First-principles data

[r2SCAN] Be1 O4 W1 (No. 141), temperature: 300: lattice thermal conductivity in its best direction at 300 K by the Boltzmann equation in r2SCAN = 23.97 W/(m K), mean lattice thermal conductivity with one isotope of each element at 300 K by the Boltzmann equation in r2SCAN = 22.82 W/(m K), share of the heat-carrying phonons' scattering that is by four-phonon collisions at 300 K by the Boltzmann equation in r2SCAN = 2.5 %, free path beyond which half of the heat is carried at 300 K by the Boltzmann equation in r2SCAN = 88.6 nm, lattice thermal conductivity along a at 300 K by the Boltzmann equation in r2SCAN = 23.97 W/(m K), lattice thermal conductivity along b at 300 K by the Boltzmann equation in r2SCAN = 23.97 W/(m K)
[r2SCAN] Be2 Ge1 O4 (No. 62), temperature: 300: lattice thermal conductivity in its best direction at 300 K by the Boltzmann equation in r2SCAN = 53.92 W/(m K), mean lattice thermal conductivity with one isotope of each element at 300 K by the Boltzmann equation in r2SCAN = 47.86 W/(m K), share of the heat-carrying phonons' scattering that is by four-phonon collisions at 300 K by the Boltzmann equation in r2SCAN = 2.0 %, free path beyond which half of the heat is carried at 300 K by the Boltzmann equation in r2SCAN = 167.7 nm, lattice thermal conductivity along a at 300 K by the Boltzmann equation in r2SCAN = 35.85 W/(m K), lattice thermal conductivity along b at 300 K by the Boltzmann equation in r2SCAN = 43.93 W/(m K)
[r²SCAN+rVV10] AuSbTe (C2/c), temperature: 300: lattice thermal conductivity in its best direction at 300 K by the Boltzmann equation in r2SCAN = 3.28 W/(m K), mean lattice thermal conductivity with one isotope of each element at 300 K by the Boltzmann equation in r2SCAN = 2.33 W/(m K), share of the heat-carrying phonons' scattering that is by four-phonon collisions at 300 K by the Boltzmann equation in r2SCAN = 12.5 %, free path beyond which half of the heat is carried at 300 K by the Boltzmann equation in r2SCAN = 37.1 nm, lattice thermal conductivity along a at 300 K by the Boltzmann equation in r2SCAN = 2.64 W/(m K), lattice thermal conductivity along b at 300 K by the Boltzmann equation in r2SCAN = 1.25 W/(m K)
[r2SCAN] AlSbO4 (Cmmm), temperature: 300, grain: 20: lattice thermal conductivity in its best direction at 300 K by the Boltzmann equation in r2SCAN = 58.71 W/(m K), mean lattice thermal conductivity with one isotope of each element at 300 K by the Boltzmann equation in r2SCAN = 45.36 W/(m K), share of the heat-carrying phonons' scattering that is by four-phonon collisions at 300 K by the Boltzmann equation in r2SCAN = 3.0 %, free path beyond which half of the heat is carried at 300 K by the Boltzmann equation in r2SCAN = 72.2 nm, lattice thermal conductivity along a at 300 K by the Boltzmann equation in r2SCAN = 47.51 W/(m K), lattice thermal conductivity along b at 300 K by the Boltzmann equation in r2SCAN = 28.44 W/(m K)
[r2SCAN] ZnAl2SiN4 (Pmn21), temperature: 300, grain: 20: lattice thermal conductivity in its best direction at 300 K by the Boltzmann equation in r2SCAN = 70.90 W/(m K), mean lattice thermal conductivity with one isotope of each element at 300 K by the Boltzmann equation in r2SCAN = 68.07 W/(m K), share of the heat-carrying phonons' scattering that is by four-phonon collisions at 300 K by the Boltzmann equation in r2SCAN = 2.5 %, free path beyond which half of the heat is carried at 300 K by the Boltzmann equation in r2SCAN = 572.2 nm, lattice thermal conductivity along a at 300 K by the Boltzmann equation in r2SCAN = 67.08 W/(m K), lattice thermal conductivity along b at 300 K by the Boltzmann equation in r2SCAN = 59.00 W/(m K)
[r2SCAN] Ba1 Pt2 S3 (No. 92), temperature: 300: lattice thermal conductivity in its best direction at 300 K by the Boltzmann equation in r2SCAN = 1.55 W/(m K), mean lattice thermal conductivity with one isotope of each element at 300 K by the Boltzmann equation in r2SCAN = 1.52 W/(m K), share of the heat-carrying phonons' scattering that is by four-phonon collisions at 300 K by the Boltzmann equation in r2SCAN = 10.0 %, free path beyond which half of the heat is carried at 300 K by the Boltzmann equation in r2SCAN = 8.0 nm, lattice thermal conductivity along a at 300 K by the Boltzmann equation in r2SCAN = 1.55 W/(m K), lattice thermal conductivity along b at 300 K by the Boltzmann equation in r2SCAN = 1.55 W/(m K)
[r2SCAN] Mg2Ta2V2O9 (P-3c1), temperature: 300 (remark: without scattering by spins): lattice thermal conductivity in its best direction at 300 K by the Boltzmann equation in r2SCAN = 7.35 W/(m K), mean lattice thermal conductivity with one isotope of each element at 300 K by the Boltzmann equation in r2SCAN = 7.31 W/(m K), lattice thermal conductivity along a at 300 K by the Boltzmann equation in r2SCAN = 7.19 W/(m K), lattice thermal conductivity along b at 300 K by the Boltzmann equation in r2SCAN = 7.19 W/(m K), lattice thermal conductivity along c at 300 K by the Boltzmann equation in r2SCAN = 7.35 W/(m K)
[r2SCAN] B3 O12 Pa1 Ta2 (No. 2): lattice thermal conductivity in its best direction at 300 K by the Boltzmann equation in r2SCAN = 14.82 W/(m K)
[r2SCAN] chalcopyrite BeGeN2, temperature: 300: lattice thermal conductivity in its best direction at 300 K by the Boltzmann equation in r2SCAN = 88.31 W/(m K), mean lattice thermal conductivity with one isotope of each element at 300 K by the Boltzmann equation in r2SCAN = 95.42 W/(m K), share of the heat-carrying phonons' scattering that is by four-phonon collisions at 300 K by the Boltzmann equation in r2SCAN = 1.0 %, free path beyond which half of the heat is carried at 300 K by the Boltzmann equation in r2SCAN = 256.8 nm, lattice thermal conductivity along a at 300 K by the Boltzmann equation in r2SCAN = 74.29 W/(m K), lattice thermal conductivity along b at 300 K by the Boltzmann equation in r2SCAN = 74.29 W/(m K)
[r²SCAN+rVV10] As1 Be1 In1 Te1 (No. 160), temperature: 300: lattice thermal conductivity in its best direction at 300 K by the Boltzmann equation in r2SCAN = 15.93 W/(m K), mean lattice thermal conductivity with one isotope of each element at 300 K by the Boltzmann equation in r2SCAN = 14.27 W/(m K), share of the heat-carrying phonons' scattering that is by four-phonon collisions at 300 K by the Boltzmann equation in r2SCAN = 15.8 %, free path beyond which half of the heat is carried at 300 K by the Boltzmann equation in r2SCAN = 105.4 nm, lattice thermal conductivity along a at 300 K by the Boltzmann equation in r2SCAN = 15.93 W/(m K), lattice thermal conductivity along b at 300 K by the Boltzmann equation in r2SCAN = 15.93 W/(m K)
[r2SCAN] La2 N7 P3 (No. 113), temperature: 300: lattice thermal conductivity in its best direction at 300 K by the Boltzmann equation in r2SCAN = 15.37 W/(m K), mean lattice thermal conductivity with one isotope of each element at 300 K by the Boltzmann equation in r2SCAN = 15.10 W/(m K), share of the heat-carrying phonons' scattering that is by four-phonon collisions at 300 K by the Boltzmann equation in r2SCAN = 3.0 %, free path beyond which half of the heat is carried at 300 K by the Boltzmann equation in r2SCAN = 141.9 nm, lattice thermal conductivity along a at 300 K by the Boltzmann equation in r2SCAN = 15.37 W/(m K), lattice thermal conductivity along b at 300 K by the Boltzmann equation in r2SCAN = 15.37 W/(m K)
[r2SCAN] Ge1 Hf1 O4 (No. 65), temperature: 300, grain: 20: lattice thermal conductivity in its best direction at 300 K by the Boltzmann equation in r2SCAN = 25.01 W/(m K), mean lattice thermal conductivity with one isotope of each element at 300 K by the Boltzmann equation in r2SCAN = 21.08 W/(m K), share of the heat-carrying phonons' scattering that is by four-phonon collisions at 300 K by the Boltzmann equation in r2SCAN = 4.0 %, free path beyond which half of the heat is carried at 300 K by the Boltzmann equation in r2SCAN = 51.0 nm, lattice thermal conductivity along a at 300 K by the Boltzmann equation in r2SCAN = 16.80 W/(m K), lattice thermal conductivity along b at 300 K by the Boltzmann equation in r2SCAN = 20.83 W/(m K)